Task: estimate the optB88-vdW//r²SCAN+rVV10 result for an inhibitor layer of aniline (bound by aniline → C6H6N* + ½ H2) on clean copper (100) surface (1.01 nm² surface unit cell) (remark: r2SCAN+rVV10 missed its lab check on layers' densities and losses).
Answer: reaction energy per added molecule (from 0 to 1 per nm²) -0.54 eV, reaction energy per added molecule (from 1 to 2 per nm²) -0.54 eV, reaction energy per added molecule (from 2 to 3 per nm²) -0.69 eV, reaction energy per added molecule (from 3 to 3.9 per nm²) -0.86 eV and reaction energy per added molecule (from 3.9 to 4.9 per nm²) 0.36 eV